Computed values

amorphous HfO2 film on amorphous SiO2, Hf atom (bonded to 6 O at 1.95 to 2.59 Å; 4.6 Å from the defect's centre; 1.7 Å into the amorphous HfO2 from the interface) at interstitial H (charge +1; 1.7 Å into the amorphous SiO2 from the interface) in a stack; HSE06 ΔSCF (remark: atoms' shifts narrowly missed their lab check; one small model of the interface; the frozen core made Hf's shifts 21% too large in test molecules); core-level Hf 4f binding-energy shift (relative to the same atom without the defect) 0.32 eV
monoclinic HfO2 (P21/c), S on O's site next to a vacancy of O, charge +2, on the O site with 3 Hf at 2.04 to 2.14 Å, atom: Hf with 5 O at 2.02 to 2.17 Å and 1 S at 2.43 Å, 2.3 Å from the defect; r2SCAN ΔSCF (remark: such values missed their lab check, which had only other elements; the frozen core may make Hf's shifts 10 to 20% too large); core-level Hf 4f binding-energy shift (relative to the perfect crystal) 0.38 eV; initial-state part of the Hf 4f shift (relative to the perfect crystal) 0.52 eV; final-state (screening) part of the Hf 4f shift (relative to the perfect crystal) -0.14 eV
HfZrO4 (Pc), F on O's site next to Si on Hf's site, polar orthorhombic phase, Hf and Zr in alternate (001) planes, charge +1, on the O site with 2 Hf at 2.04 to 2.13 Å and 1 Zr at 2.17 Å, atom: Hf with 1 F at 2.07 Å and 6 O at 2.10 to 2.22 Å, 2.1 Å from the defect; PBEsol ΔSCF on r2SCAN geometries (remark: such values missed their lab check, which had only other elements; the frozen core may make Hf's shifts 10 to 20% too large); core-level Hf 4f binding-energy shift (relative to the perfect crystal) 0.36 eV
amorphous HfO2 between TiN(001) electrodes with 5.2 more O per nm², Hf atom (bonded to 6 O at 1.97 to 2.33 Å and 1 N at 2.54 Å; 2.5 Å into the amorphous HfO2 from the electrode's outer plane) in a stack; r2SCAN ΔSCF (remark: atoms' shifts narrowly missed their lab check; one small model of the interface; the stack has a lower, rebuilt form; the shift's zero is unsure by a few tenths of an eV; the frozen core made Hf's shifts 21% too large in test molecules); core-level Hf 4f binding-energy shift (relative to the mean line 3 to 5.5 Å from the metal in the amorphous HfO2) -0.41 eV